DFT results

* CsHg2InSe4 (cesium mercury indium selenide) in No. 23: AM05 hole mass (harmonic mean over directions) 1.445 m_e
* lanthanum yttrium oxide in No. 12: DFT-r2SCAN volume 15.1 Å³/atom
* PtAu5 in Cmmm: AM05 formation energy 0.03 eV/atom
* CdGeO4Zn in No. 74: optB88-vdW (remark: doubtful: it includes the strain energy of another functional's geometry) formation energy -1.62 eV/atom
* L12 MnNi3 in Pm-3m: LDA (VWN) density of states within about 0.2 eV of the Fermi level 1.287 states/eV per atom, mean Fermi velocity 2.177 10⁵ m/s, spin polarisation near the Fermi level 15.66 %, largest spin moment on one atom 2.962 μB [experiment: ordered moment = 3.2 μB (for Mn, ordered alloy)]
* Mg2Pb2S3Se in No. 160: TPSSh calculated band gap 1.88 eV
* NiB4 (nickel boride) in No. 166: MACE-MPA-0 (machine-learned potential) volume 7.4 Å³/atom
* Sr2FeAuO6 (strontium iron gold oxide) in No. 148: DFT-PBEsol (remark: not the ground state) lowest optical phonon at the zone centre (negative if imaginary) 30.76 cm⁻¹
* LiPdAl2 intermetallic in No. 225: r2SCAN+rVV10 density of states within about 0.2 eV of the Fermi level 0.216 states/eV per atom, mean Fermi velocity 11.07 10⁵ m/s
* GaInSTe in No. 6, biaxially strained by -1% in the (001) plane: DFT (LDA) energy relative to the unstrained cell 0.837 meV/atom, mean in-plane stress, positive in tension -0.536 GPa
* TiIn3 intermetallic in No. 139: DFT-PBEsol bulk modulus 84 GPa
* MnNi intermetallic in No. 123, at the lattice parameters of MnCu: rMS-RPBEl density of states within about 0.4 eV of the Fermi level 0.833 states/eV per atom, largest spin moment on one atom 3.722 μB